With r²SCAN+rVV10, we obtain for the reaction O-H* + BF3 → O-BF2* + HF (first ligand exchange) on low-cristobalite SiO2(101) carrying 4.9 single (Q³) SiOH groups per 100 Å² (cell area 1.63 nm²) a length of the new B-O bond in the product of 1.34 Å.